DFT results

At the GGA-PBEsol level, RbCsBrI (P4/mmm) (uniaxial strain ε = -2% along [100]) shows a length of lattice vector c of 7.205 Å, a ρ of 3.657 g/cm^3, an average nearest-neighbor distance of 3.602 Å, a minimum distance from Cs to its nearest neighbors of 3.602 Å, a d$_{max}$ from Cs to its first coordination shell of 3.662 Å and a strain averaged over the two transverse directions of 0.734 %.
At the GGA-PBEsol level, Ti$_6$C$_5$S (C2/m) shows a formation energy of -0.97 eV per atom.
According to WC, Fe5Co6Ga (Cmmm) (+1.5% shear strain between [001] and [010]) has a magnetic moment of 1.91 μ_B/atom.
At the SevenNet-0 (machine-learned potential) level, Co$_4$MoSc$_3$ (P4/mmm) shows a Hill shear modulus of 22.80 GPa, a polycrystalline Young's modulus (Hill) of 64.87 GPa, an elastic stiffness c11 of 158.7 GPa, an elastic stiffness c12 of 139.2 GPa, an elastic stiffness c13 of 122.2 GPa and an elastic stiffness c33 of 174.7 GPa.